crystal  symmetry  method  result
PtNb₂S₄Se₂  P3m1, trigonal  HSE06+D3(BJ)  elastic constant C33 61.33 GPa; elastic constant C44 28.80 GPa; Poisson's ratio (Hill) 0.224
GaNi₂Hf₂Sb  I4̄2d, tetragonal  PBEsol  elastic constant C33 259.1 GPa; elastic constant C44 81.50 GPa; maximum zone-centre phonon frequency ω_max of the modelled cell 255.0 cm⁻¹; Poisson's ratio (Hill) 0.256; longitudinal acoustic velocity (polycrystalline average) 4.917 km/s; transverse elastic wave velocity in the polycrystal 2.815 km/s
Zr₆C₂B  P3̄1m, trigonal  PBEsol  elastic constant C33 180.0 GPa; elastic constant C44 18.16 GPa; Poisson's ratio (Hill) 0.313
RhIrSrSe₆  P312, trigonal  r2SCAN  elastic constant C33 72.48 GPa; elastic constant C44 22.73 GPa; Poisson's ratio (Hill) 0.360; longitudinal acoustic velocity (polycrystalline average) 3.885 km/s; transverse elastic wave velocity in the polycrystal 1.815 km/s; θD^el 211.6 K